DFT results

When Al2Ga3N4P [Imm2] is calculated with PET-OMat-S (machine-learned potential), the formation enthalpy is -0.67 eV/atom.

When RbNaCa2P2 [P4mm] is calculated with PBEsol (remark: doubtful), the orientationally averaged electronic relative permittivity ε_r,∞ is 6.181 and the n_∞ (orientational average) is 2.486.

When CsBr2 [C2/m] (on the lattice of FrBr2) is calculated with HSE06, the calculated direct gap E_g,dir is 3.315 eV.

We ran HSE06 on Fe5Ir [C2/m] and found that its calculated band gap is 0.00 eV.

We ran PBEsol on defect chalcopyrite MnGa2S4 (-3% equibiaxial strain in (001)) and found that its highest spin moment of any atom is 4.051 μB, its total energy per atom referenced to zero strain is 6.470 meV atom⁻¹ and its average in-plane normal stress (+ tensile, − compressive) is -1.721 GPa.

When Ti3Mn2Fe [P4/mmm] is calculated with optB88-vdW+SOC, the DOS within ~0.2 eV of E_F is 0.868 states/eV per atom, the highest spin moment of any atom is 0.572 μB and the largest orbital moment magnitude on any atom is 0.014 μB.

When Fr2Na3I5 [C2/m] is calculated with HISS, the effective mass of electrons is 0.30 mₑ.

When Hf2Zr2CN3 [P4mm] is calculated with PBEsol, the formation enthalpy is -1.69 eV/atom.

When VMoSi2C4 [P3m1] is calculated with PBEsol, the c33 is 409.0 GPa, the c44 is 60.06 GPa, the polycrystalline Poisson's ratio ν (Hill average) is 0.333, the longitudinal wave velocity of the polycrystalline aggregate is 8.439 km/s, the aggregate shear-wave velocity V_S is 4.226 km/s and the θ_D^el is 634.0 K.

When ordered K0.5Na0.5CuSe [P-3m1] (-3% equibiaxial strain in (0001)) is calculated with PBEsol+D3(BJ), the total energy per atom referenced to zero strain is 22.76 meV atom⁻¹ and the average in-plane normal stress (+ tensile, − compressive) is -6.222 GPa.

When CaIrRh [Imma] is calculated with MS-B86bl, the cell volume per atom is 17.8 Å³ per atom.

We ran HSE06 on MoInZn2 [P4/mmm] and found that its calculated band gap is 0.00 eV.

When ordered PbSnSe0.5Te1.5 [R3m] is calculated with PBEsol (remark: without LO-TO splitting), the top zone-centre optical mode is 138 cm^-1.

We ran r²SCAN+D3(BJ) on ZrPt3S4Se4 [P3m1] (remark: doubtful: the cell and its end members may not have kept one structure) and found that its mixing enthalpy with respect to P3m1 PtSSe and P3m1 ZrSSe is 72.69 meV atom⁻¹.

When MgSiSe3 [R-3] is calculated with r²SCAN+D3(BJ), the cell volume per atom is 20.9 Å³ per atom.

We ran PBEsol on Ba2Rh2Zn [R-3m] (-1.6% equibiaxial strain in (0001)) (remark: doubtful: the cells may differ in a second way, such as a distortion that only some of them made, so their differences needn't come from the stated change; without LO-TO splitting) and found that its top zone-centre optical mode is 222 cm^-1.